Simulation summary

| crystal | space group | case | theory | remark | result |
|---|---|---|---|---|---|
| ordered Sn0.8Si0.2Se2 | P-3m1 | - | optB88-vdW | doubtful: the gap is so narrow that the bands may be inverted | directionally averaged hole effective mass (harmonic mean) 0.736 m₀ |
| Al3B5N8 | Pm | at 1 GPa | PBE+D3(BJ) | doubtful | directionally averaged hole effective mass (harmonic mean) 1.142 m₀ |
| Y3GeN3O2 | Fmm2 | - | r2SCAN meta-GGA | - | directionally averaged hole effective mass (harmonic mean) 0.977 m₀ |
| GeSi2N4 | Pm | biaxial ε∥ = +0.8%, (001) plane | DFT (PBE) | - | directionally averaged hole effective mass (harmonic mean) 1.150 m₀; E_strained − E_unstrained 1.705 meV/atom; average of the two in-plane principal stresses (tension taken as positive) 3.149 GPa |
| Br2Cl3F3 | Cm | - | PBE+D3(BJ) | doubtful | directionally averaged hole effective mass (harmonic mean) 3.662 m₀ |
| α-cristobalite SiO2 | - | +3.38% [110]/[001] shear strain | DFT (PBEsol) | - | directionally averaged hole effective mass (harmonic mean) 1.808 m₀; E_strained − E_unstrained 3.787 meV/atom; shear stress 2.401 GPa |
| Y2NBr3 | Ibam | at 3 GPa | r2SCAN meta-GGA | - | directionally averaged hole effective mass (harmonic mean) 0.662 m₀ |
| AlB5N6 | Amm2 | at 4.5 GPa | DFT-LDA | doubtful | directionally averaged hole effective mass (harmonic mean) 1.133 m₀ |
| SnZrSi2O8 | I-4m2 | - | DFT (PBEsol) | - | directionally averaged hole effective mass (harmonic mean) 2.263 m₀; isotropic shear modulus μ (Hill approximation) 94.94 GPa; VRH-averaged elastic modulus E 247.4 GPa; stiffness matrix element C11 379.2 GPa; stiffness matrix element C12 59.45 GPa |
| GeZr2O6 | C2 | +1% uniaxial deformation along [001] | mBJ | doubtful | directionally averaged hole effective mass (harmonic mean) 5.115 m₀ |
| MgNiF4 | Cmmm | - | DFT (PBE) | doubtful | directionally averaged hole effective mass (harmonic mean) 8.001 m₀ |
| Zn4GeSi3As8 | P-4 | - | DFT (PBE) | - | directionally averaged hole effective mass (harmonic mean) 0.097 m₀ |
| La3Y3TaNbS14 | P1 | - | revTPSS | doubtful | directionally averaged hole effective mass (harmonic mean) 0.538 m₀ |
| MgCd2SnO4 | Amm2 | +1% uniaxial deformation along [010] | optB86b-vdW | - | directionally averaged hole effective mass (harmonic mean) 0.673 m₀ |
| ordered Al0.5In0.5N | P3m1 | - | DFT (PBEsol) | - | directionally averaged hole effective mass (harmonic mean) 0.739 m₀ |
| Li8HfO6 | R-3 | at 2.5 GPa | r2SCAN meta-GGA | - | directionally averaged hole effective mass (harmonic mean) 1.329 m₀ |